| Compound | Space group | Theory | Result |
|---|---|---|---|
| NiGeF<sub>6</sub> | R-3 | r²SCAN+U | energy separation to the next valence band of the same spin 0.02 eV |
| MnPd12Ag3 | P4/mmm | r²SCAN | principal component of the electric field gradient at the manganese site -0.44 ×10²¹ V/m²; EFG asymmetry parameter η at the Mn site 0.00; absolute value of eQV_zz/h at the manganese nucleus 3.50 MHz; maximum manganese nuclear quadrupole resonance (NQR) frequency 1.05 MHz |